Mg3Ba2Si4 (20-1) surface (C2/m), Mg termination above Si and 2 Si by DFT (r2SCAN) -> work function 3.22 eV
Ti3B4 (001) surface (Immm), Ti termination above B by DFT (r2SCAN) -> work function 3.66 eV
Al2CoMn (110) surface (P4/mmm), half a plane of MnCo termination above 2 Al by DFT (r2SCAN) -> work function 3.94 eV
NiGaGe (F-43m), (111) surface, ending in Ga over Ni by DFT (r2SCAN) -> work function 4.56 eV
MgNi3C (Pm-3m), (111) surface, ending in C over MgNi3 by DFT (r2SCAN) -> work function 4.63 eV
CeCoGa (C2/m), (001) surface, ending in Ce over CoGa by DFT (r2SCAN) -> work function 2.51 eV
L12 HfAl3 (Pm-3m), (110) surface, ending in half a plane of Al over HfAl by DFT (r2SCAN) -> work function 4.23 eV
Ti2Se (Pnnm), (100) surface, ending in Se over TiSe by DFT (r2SCAN) -> work function 3.88 eV
PtRh3Ge4 (011) surface (Pm), 2 Ge termination above RhPt by DFT (r2SCAN) -> work function 4.44 eV
SnInTi6 (100) surface (Amm2), Ti3In termination above Ti3Sn by DFT (r2SCAN) -> work function 4.26 eV
LaRh2B2C (I4/mmm), (112) surface, ending in B over LaRh2C by DFT (r2SCAN) -> work function 3.89 eV
In2Mg5Sc (011) surface (Amm2), ScMg termination above MgIn by DFT (r2SCAN) -> work function 3.56 eV